compound & symmetry & system & theory & remark & result \\
\hline
FE KNbO$_3$ (tetragonal, P4mm, (001) orientation) between the Ru-terminated faces of two RuAl(001) electrodes shorted together & - & 16 cation layers, NbO$_2$ below, KO above, CsCl-type RuAl lattice-matched to the film, abrupt interfaces, monodomain, polarization oriented away from the top interface & PBEsol on r²SCAN+rVV10 geometries & not checked against measurements; the electrode is strained by up to 5.8%; sensitive to the k-mesh; carriers spilled into the film in r2SCAN+rVV10, so barriers and fields reflect a pinned band edge, not the interface & out-of-plane electric field in the film (negative if it opposes the polarization) -1.5 MV/cm \\
reaction RhCp(CO)2(g) + 29/2 O3(g) → Rh(s) + 7 CO2(g) + 29/2 O2(g) + 5/2 H2O(g) & - & - & r²SCAN+rVV10//rev-vdW-DF2 & this method missed its lab check, putting depositions too far uphill & electronic reaction energy -57.36 eV; reaction free energy with each gas at 1 bar (200 °C) -62.66 eV; reaction free energy with each gas at 1 bar (300 °C) -63.84 eV; reaction free energy with each gas at 1 bar (400 °C) -64.98 eV \\
Si-Si cleavage by HF$_2$⁻(aq) in silicon modeled as the Si(OH)$_3$-Si(OH)$_3$ cluster & - & 3 additional explicit H₂O, etchant at 1 mol L⁻¹, associative reaction path & ωB97M-V/SMD//B3LYP-D4 & this method missed its lab check & gas-phase electronic part of the Gibbs energy barrier at 25 °C -98.2 kJ/mol; continuum solvation part of the Gibbs energy barrier at 25 °C 85.7 kJ/mol; zero-point part of the Gibbs energy barrier at 25 °C 16.7 kJ/mol; thermal enthalpy part of the Gibbs energy barrier at 25 °C -6.0 kJ/mol; entropic (-TΔS) part of the Gibbs energy barrier at 25 °C 67.6 kJ/mol \\
the gas-phase protolysis In(CH3)(NH2)2 + NH3 → In(NH2)3 + CH4 & - & - & transition-state theory with Eckart tunneling on CCSD(T)//ωB97X-D3(BJ) & the same calculation in ωB97M-V missed its lab check on rates; its basis overbinds saddles with such heavy atoms, so the barrier is probably too low & log10 of the rate constant in cm³ molecule⁻¹ s⁻¹ (100 °C, high-pressure limit) -27.2; log10 of the rate constant in cm³ molecule⁻¹ s⁻¹ (200 °C, high-pressure limit) -24.5; log10 of the rate constant in cm³ molecule⁻¹ s⁻¹ (300 °C, high-pressure limit) -22.6; log10 of the rate constant in cm³ molecule⁻¹ s⁻¹ (400 °C, high-pressure limit) -21.2 \\
CH$_3$OH(ads) → CH$_2$OH(ads) + H(ads) on Ru(0001) with 1.3 nm⁻² of preadsorbed 2,3-dimethylbutadiene & - & 1.59 nm² cell, dmbd: 2,3-dimethylbutadiene & optB88-vdW//rev-vdW-DF2 & the same calculation in rev-vdW-DF2 missed its lab check on clean surfaces' barriers; the clean surface's cell may differ in width & energy of the transition state less that on the clean surface, both relative to the gas 0.13 eV \\
amorphous Si3N4 with 4.3 NH2 and 4.3 NH per nm² & - & etch step (*N)2(*NH)SiF + H2O(g) → (*N)2SiF(OH)···*NH2 (H2O adding across the Si-N back bond (to *NH)), at the Si that starts bonded to F at 1.61, N at 1.70, N at 1.78 and N at 1.82 Å, 1.16 nm² cell & rev-vdW-DF2//r²SCAN+rVV10 & not checked against measurements; one patch of a glass that a learned potential made; one site of one small amorphous model; the surface is metastable, as it has a lower form & adsorption energy before reaction (negative if bound) -0.65 eV \\
gaseous CH2FCH=CH2 & - & name: 3-fluoropropene & G0W0@ωB97X-D3(BJ)//ωB97X-D3(BJ) & not checked against measurements & binding energy of occupied level 9 (counted from the highest, with levels of like energy grouped) 22.9 eV; binding energy of occupied level 10 (counted from the highest, with levels of like energy grouped) 25.5 eV; binding energy of occupied level 11 (counted from the highest, with levels of like energy grouped) 37.3 eV \\
adsorbate-free monoclinic HfO$_2$(001) surface & - & ordered monolayer of the phosphonic acid C11H26NO3P (R-PO(OH)2 → RPO3H* + H*, R = 11-aminoundecyl, H* on a surface anion) & r²SCAN+rVV10 on rev-vdW-DF2 geometries & this kind of calculation missed its lab check; at one density or more, protons moved, so the layer isn't quite the equation's product; at one density or more, includes a rearrangement of the surface & packing density with the lowest energy per molecule (out of 2.53 and 3.79) 2.53 molecules/nm² \\
gas-phase protolysis WH2Cp2 + CH3C(O)OH → WH2(CH3C(O)O)Cp + CpH & - & - & PBE0-D3(BJ)//ωB97X-D3(BJ) & the same calculation in ωB97M-V missed its lab check on activation energies; the saddle lies below the separated products & activation enthalpy at 298 K (from separated reactants, singlet path) 138.9 kJ/mol \\
beta-Ga$_2$O$_3$ & C2/m & Be–Li complex ($\mathrm{Be_{Ga}}$–$\mathrm{Li_{i}}$), charge 0, at a 4-fold site of Ga, Cs symmetry, local vibrational mode: the 2nd highest of 2, shared by the defect's Li and Be & HSE06 at r²SCAN's lattice & its lab check passed, but had no case like this & harmonic wavenumber 904 cm-1 \\
reaction Al(dmap)Cl2* → Al(dmap)Cl* + Cl* on Al-terminated Ni2Al3(10-11) & - & dmap: 1-dimethylamino-2-propoxide & optB88-vdW//rev-vdW-DF2 & this method puts whole depositions too far uphill & reaction energy (each species adsorbed separately) -0.40 eV \\
amorphous indium gallium zinc oxide with an atomic ratio of In:Ga:Zn = 4:1:1 & - & O atom (neighbours Ga at 1.79 Å (which has 4 O), In at 2.05 Å (5 O), In at 2.22 Å (6 O)), melt-quench model no. 5, without defects, 1 eV smearing, energy calibration from the experimental ZnO peak position & r²SCAN with a full core hole & such values missed their lab check; a learned potential made the glass & onset of the O K-edge absorption (where the cross-section reaches 0.25 Mb) 531.96 eV; centroid of the O K-edge absorption (over 528 to 548 eV) 538.73 eV; peak energy of the O K-edge absorption (1st of 2 peaks) 533.8 eV; peak energy of the O K-edge absorption (2nd of 2 peaks) 545.3 eV \\